Simulation summary

DFT-LDA run on monoclinic ordered In0.5Ga0.5P (Cm, No. 8), neutral point defect In_i, 32 atoms per supercell, pure elements as reference (remark: doubtful: it includes the strain energy of another functional's geometry) finished: formation energy = 3.17 eV